C2CuN3 (#63), paired C-on-N and N-on-C antisites, charge: 0 / r²SCAN+rVV10 / energy to exchange two nearby atoms: 1.80 eV
Mg3Te4Zn (#215), paired Mg-on-Zn and Zn-on-Mg antisites, charge: 0 / r²SCAN+rVV10 / energy to exchange two nearby atoms: -0.05 eV
breathing pyrochlore Cr4CuInSe8, paired Cu-on-In and In-on-Cu antisites, charge: 0 / DFT-r2SCAN / energy to exchange two nearby atoms: 0.48 eV
In2Sr (#194), paired In-on-Sr and Sr-on-In antisites, charge: 0 / DFT-r2SCAN (remark: ends as another defect, in which an exchanged atom lies far from the site that it was given) / energy to exchange two nearby atoms: 3.10 eV